## the reaction Sc(acac)3* → Sc(acac)2* + acac* on Al/Sc-terminated Al3Sc(111) precovered with 3.4 C2H5 per nm², 2.03 nm² cell, acac: acetylacetonate
harmonic transition-state theory on rev-vdW-DF2 results
remark: this method missed its lab check on clean surfaces' barriers; the layer rearranges into a higher form than its reference, and a lower one may exist; DFT didn't follow the whole path; may be too fast, as any rise to the separated fragments isn't counted
log10 of the forward rate constant in s⁻¹ (200 °C): 4.3
log10 of the forward rate constant in s⁻¹ (300 °C): 5.9
log10 of the forward rate constant in s⁻¹ (400 °C): 7.0

## reaction MoCp2Cl2* + O* → MoCpCl2* + cyclo[CH(O)CHCHCHCH]* on Mo(110) precovered with 9.1 O per nm², 1.75 nm² surface supercell
harmonic transition-state theory on r2SCAN+rVV10//rev-vdW-DF2 results
remark: the same calculation in rev-vdW-DF2 missed its lab check on clean surfaces' barriers; the barrier may be far too high, as the path may not begin at the reactant's lowest pose; only an estimate, as no saddle converged; may be too fast, as any rise to the separated fragments isn't counted
log10 of the forward rate constant in s⁻¹ (200 °C, per site at unit coverages): 2.1
log10 of the forward rate constant in s⁻¹ (300 °C, per site at unit coverages): 4.0
log10 of the forward rate constant in s⁻¹ (400 °C, per site at unit coverages): 5.3

## the reaction HCOOH* → CHOH* + O* on Ru(0001) precovered with 1.3 (Cp) per nm², 1.59 nm² cell
harmonic transition-state theory on RPBE//rev-vdW-DF2 results
log10 of the forward rate constant in s⁻¹ (200 °C): 2.1
log10 of the forward rate constant in s⁻¹ (300 °C): 3.9
log10 of the forward rate constant in s⁻¹ (400 °C): 5.1

## reaction cyclo[CH2CHCHCHCHCH]* → C6H6* + H* on Mo/Si-terminated tetragonal MoSi2(110)
harmonic transition-state theory on rev-vdW-DF2 results
remark: this method missed its lab check on barriers
log10 of the forward rate constant in s⁻¹ (200 °C): 7.0
log10 of the forward rate constant in s⁻¹ (300 °C): 8.4
log10 of the forward rate constant in s⁻¹ (400 °C): 9.5
log10 of the backward rate constant in s⁻¹ (300 °C, per site at unit coverages): 5.9

## the reaction N2H4* → NH2NH* + H* on Rh(111) precovered with 1.9 (MeCp) per nm², 1.57 nm² cell
harmonic transition-state theory on optB88-vdW//rev-vdW-DF2 results
remark: the same calculation in rev-vdW-DF2 missed its lab check on clean surfaces' barriers
log10 of the forward rate constant in s⁻¹ (200 °C): 5.7
log10 of the forward rate constant in s⁻¹ (300 °C): 6.8
log10 of the forward rate constant in s⁻¹ (400 °C): 7.6
log10 of the backward rate constant in s⁻¹ (300 °C, per site at unit coverages): 4.2

## the reaction CH2NH2* → CH2NH* + H* on Al/Cu-terminated θ-CuAl2(101)
harmonic transition-state theory on r2SCAN+rVV10//rev-vdW-DF2 results
remark: the same calculation in rev-vdW-DF2 missed its lab check on barriers
log10 of the forward rate constant in s⁻¹ (200 °C): 2.7
log10 of the forward rate constant in s⁻¹ (300 °C): 4.6
log10 of the forward rate constant in s⁻¹ (400 °C): 5.9
log10 of the backward rate constant in s⁻¹ (300 °C, per site at unit coverages): 2.4

## the reaction cyclo[C(CH3)CCCHCH(O)]* + O* → cyclo[C(CH2)CCCHCH(O)]* + OH* on Ir(100)
harmonic transition-state theory on RPBE//rev-vdW-DF2 results
log10 of the forward rate constant in s⁻¹ (200 °C, per site at unit coverages): 2.3
log10 of the forward rate constant in s⁻¹ (300 °C, per site at unit coverages): 4.1
log10 of the forward rate constant in s⁻¹ (400 °C, per site at unit coverages): 5.4
log10 of the backward rate constant in s⁻¹ (300 °C, per site at unit coverages): 4.1

## the reaction SiH2I2* → SiH2I* + I* on Si-terminated CoSi2(111) precovered with 2.7 Me-amd per nm², 1.49 nm² cell, Me-amd: N,N'-dimethylacetamidinate
harmonic transition-state theory on r2SCAN+rVV10//rev-vdW-DF2 results
remark: the same calculation in rev-vdW-DF2 missed its lab check on clean surfaces' barriers; the layer has a lower arrangement that the search missed; the barrier may be too low, as DFT didn't follow the whole path
log10 of the forward rate constant in s⁻¹ (200 °C): 10.7
log10 of the forward rate constant in s⁻¹ (300 °C): 10.9
log10 of the forward rate constant in s⁻¹ (400 °C): 11.1
log10 of the reaction probability per collision from the gas (300 °C, if the layer doesn't block it): -0.1

## the reaction SiH2SiH2* → 2 SiH2* on Ni-terminated δ-Ni2Si(100) (axes b < a < c) precovered with 13.4 Si per nm², 1.05 nm² cell
harmonic transition-state theory on optB88-vdW//rev-vdW-DF2 results
remark: the same calculation in rev-vdW-DF2 missed its lab check on clean surfaces' barriers; the surface itself rearranges; the barrier may be too high, as the path starts above the reactants' lowest state; the saddle has no imaginary mode on a rigid slab
log10 of the forward rate constant in s⁻¹ (200 °C): 1.9
log10 of the forward rate constant in s⁻¹ (300 °C): 3.7
log10 of the forward rate constant in s⁻¹ (400 °C): 5.0

## reaction Pt(CH3)(cod)* → Pt(cod)* + CH3* on Pt(111), cod: 1,5-cyclooctadiene
harmonic transition-state theory on RPBE//rev-vdW-DF2 results
log10 of the forward rate constant in s⁻¹ (200 °C): 10.1
log10 of the forward rate constant in s⁻¹ (300 °C): 10.7
log10 of the forward rate constant in s⁻¹ (400 °C): 11.1
log10 of the backward rate constant in s⁻¹ (300 °C, per site at unit coverages): -2.2

## the reaction Al(CH3CH(CH2)CH3)(dmap)* → Al(dmap)* + CH3CH(CH2)CH3* on Al-terminated Ni2Al3(10-11), dmap: 1-dimethylamino-2-propoxide
harmonic transition-state theory on rev-vdW-DF2 results
remark: this method missed its lab check on barriers
log10 of the forward rate constant in s⁻¹ (200 °C): 1.9
log10 of the forward rate constant in s⁻¹ (300 °C): 3.8
log10 of the forward rate constant in s⁻¹ (400 °C): 5.1
log10 of the backward rate constant in s⁻¹ (300 °C, per site at unit coverages): 2.8

## the reaction Mo(NH2)(PF3)2* → Mo(PF3)2* + NH2* on Mo/N-terminated β-Mo2N(001)
harmonic transition-state theory on rev-vdW-DF2 results
remark: this method missed its lab check on barriers
log10 of the forward rate constant in s⁻¹ (200 °C): 5.2
log10 of the forward rate constant in s⁻¹ (300 °C): 6.7
log10 of the forward rate constant in s⁻¹ (400 °C): 7.8
log10 of the backward rate constant in s⁻¹ (300 °C, per site at unit coverages): 8.2

## surface step CH3C(CH2)CH2* → CH2CCH2* + CH3* on aluminum/copper-terminated η2-CuAl(001), cell axes b < c < a
harmonic transition-state theory on RPBE//rev-vdW-DF2 results
log10 of the forward rate constant in s⁻¹ (200 °C): -6.4
log10 of the forward rate constant in s⁻¹ (300 °C): -3.1
log10 of the forward rate constant in s⁻¹ (400 °C): -0.7
log10 of the backward rate constant in s⁻¹ (300 °C, per site at unit coverages): -4.8

## the reaction ZrCp2Cl* → ZrCp2* + Cl* on Si-terminated ZrSi2(021) (axes c < a < b)
harmonic transition-state theory on r2SCAN+rVV10//rev-vdW-DF2 results
remark: the same calculation in rev-vdW-DF2 missed its lab check on barriers
log10 of the forward rate constant in s⁻¹ (200 °C): 4.7
log10 of the forward rate constant in s⁻¹ (300 °C): 6.1
log10 of the forward rate constant in s⁻¹ (400 °C): 7.1
log10 of the backward rate constant in s⁻¹ (300 °C, per site at unit coverages): 1.6

## transformation of surface-bound Hf(NH)Cl2 into surface-bound Hf(HCl)NCl on the hafnium/nitrogen-terminated (100) face of HfN
harmonic transition-state theory on optB88-vdW//rev-vdW-DF2 results
remark: the same calculation in rev-vdW-DF2 missed its lab check on barriers
log10 of the forward rate constant in s⁻¹ (200 °C): -18.6
log10 of the forward rate constant in s⁻¹ (300 °C): -12.9
log10 of the forward rate constant in s⁻¹ (400 °C): -8.9
log10 of the backward rate constant in s⁻¹ (300 °C): 10.8

## ring-opening step cyclo[C(CC)CCHCHCH]* → CCHCHCHCCC* on Al/Ru-terminated RuAl(110)
harmonic transition-state theory on r2SCAN+rVV10//rev-vdW-DF2 results
remark: the same calculation in rev-vdW-DF2 missed its lab check on barriers; the slab's lower magnetic state isn't used
log10 of the forward rate constant in s⁻¹ (200 °C): 2.7
log10 of the forward rate constant in s⁻¹ (300 °C): 4.7
log10 of the forward rate constant in s⁻¹ (400 °C): 6.2
log10 of the backward rate constant in s⁻¹ (300 °C): 5.5

## the reaction Al(MeCp)(CH3)2* → Al(CH3)2* + (MeCp)* on Al-terminated D023-ZrAl3(110)
harmonic transition-state theory on rev-vdW-DF2 results
remark: this method missed its lab check on barriers; no saddle, as the path falls straight to the products
log10 of the forward rate constant in s⁻¹ (200 °C): 11.6
log10 of the forward rate constant in s⁻¹ (300 °C): 11.8
log10 of the forward rate constant in s⁻¹ (400 °C): 11.9
log10 of the backward rate constant in s⁻¹ (300 °C, per site at unit coverages): 8.3
log10 of the reaction probability per collision from the gas (300 °C): 0.0

## the reaction CH3CH* → CH2CH* + H* on Al-terminated NiAl(100)
harmonic transition-state theory on rev-vdW-DF2 results
remark: this method missed its lab check on barriers
log10 of the forward rate constant in s⁻¹ (200 °C): 3.9
log10 of the forward rate constant in s⁻¹ (300 °C): 5.5
log10 of the forward rate constant in s⁻¹ (400 °C): 6.6
log10 of the backward rate constant in s⁻¹ (300 °C, per site at unit coverages): 3.1

## the reaction CoCp(CO)2* → Co(cyclo[CCHCHCHCH])(CO)2* + H* on Co/Si-terminated CoSi(100) precovered with 5.1 I per nm², 1.56 nm² cell
harmonic transition-state theory on rev-vdW-DF2 results
remark: this method missed its lab check on clean surfaces' barriers; the barrier may be too high, as the path starts above the reactants' lowest state; may be too fast, as any rise to the separated fragments isn't counted
log10 of the forward rate constant in s⁻¹ (200 °C): 6.9
log10 of the forward rate constant in s⁻¹ (300 °C): 7.9
log10 of the forward rate constant in s⁻¹ (400 °C): 8.7
log10 of the reaction probability per collision from the gas (300 °C, if the layer doesn't block it): -7.0

## reaction Ni(tmeda)Cl2* → Ni(tmeda)Cl* + Cl* on Ni/Si-terminated NiSi(010) (axes b < a < c), tmeda: tetramethylethylenediamine
harmonic transition-state theory on optB88-vdW//rev-vdW-DF2 results
remark: the same calculation in rev-vdW-DF2 missed its lab check on barriers; the barrier may be too low, as DFT didn't follow the whole path; it probably has a faster way to split
log10 of the forward rate constant in s⁻¹ (200 °C): 11.2
log10 of the forward rate constant in s⁻¹ (300 °C): 11.5
log10 of the forward rate constant in s⁻¹ (400 °C): 11.7
log10 of the backward rate constant in s⁻¹ (300 °C, per site at unit coverages): 4.7
log10 of the reaction probability per collision from the gas (300 °C): 0.0